Simulation summary

We ran r2SCAN+rVV10 on the reaction SnCl3* → SnCl2* + Cl* (decomposition of an adsorbed fragment; the group's Cl moves to a surface Si atom that is three or more bonds from its site, and its Sn atom bonds to a surface Si atom that is three or more bonds from its site) at neighbouring atoms of two dimers in one row (Si-SnCl3 and Si-Cl) on otherwise clean Si(001)-2×1 (calculated in a cell of 2.36 square nanometers) (remark: a state with two lone dangling bonds may have a lower, spin-polarized form; the surface rearranged as it relaxed) and found that its change in the cell's outward dipole with the products adsorbed, from the surface before the step is -0.06 e Å.